Calculations on chromium replacing molybdenum (Cr<sub>Mo</sub>) in TaMoN [P4/nmm] (1 in 8) with r2SCAN meta-GGA yield a substitution energy of 0.36 eV.